Simulation summary

Task: estimate the r2SCAN with spin–orbit coupling result for p-type conduction in stephanite (Ag₅SbS₄) (remark: The undoped crystal's own electrons and holes change the coefficient by 10 μV/K or more up to 10¹⁸ per cm³ at 900 K, and the second set's often at heavier doping and lower temperature too. Those values hang on the gap, and on giving electrons and holes the same relaxation time. r2SCAN usually makes a gap too narrow. HSE06 gives these bands a gap of 1.54 eV).
Answer: Seebeck coefficient at 900 K (doping 1e+18 per cm³) 493 μV/K, Seebeck coefficient at 900 K (doping 1e+19 per cm³) 530 μV/K, Seebeck coefficient at 900 K (doping 1e+20 per cm³) 335 μV/K and Seebeck coefficient at 900 K (doping 1e+21 per cm³) 143 μV/K

Q: What does DFT-r2SCAN give for Sr₂Zn₃As₂O₂ (I4/mmm)?
A: The nearest neighbours (Zn–O) is 2.04 Å, the nearest neighbours (Zn–As) is 2.55 Å and the nearest neighbours (Sr–O) is 2.60 Å.

Task: estimate the DFT-r2SCAN result for KLa2TaO6 (C2/m).
Answer: rms displacement along one axis at 298 K (K) 0.111 Å, rms displacement along one axis at 298 K (La) 0.070 Å, rms displacement along one axis at 298 K (Ta) 0.064 Å and rms displacement along one axis at 298 K (O) 0.090 Å

Task: estimate the DFT-r2SCAN result for Bi₂CuO₄ (I4cm) (for T = 600 K).
Answer: lattice thermal conductivity within one 100 nm grain (a) 2.1 W/(m K), lattice thermal conductivity within one 100 nm grain (b) 2.1 W/(m K) and lattice thermal conductivity within one 100 nm grain (c) 2.8 W/(m K)